First-principles data

- gas-phase reaction MoCp2 + cyclo[NHSiH2NHSiH2] → MoH(cyclo[NSiH2NHSiH2])Cp2, second reactant: a molecular model of a silazane ring of two Si; surface modeled: silicon nitride: ωB97X-D3(BJ) (remark: a structure keeps a stray imaginary mode) length of the hydrogen–nitrogen bond that reacts in the second reactant 1.00 Å, second-reactant Mayer bond order for the H–N bond that undergoes reaction 0.96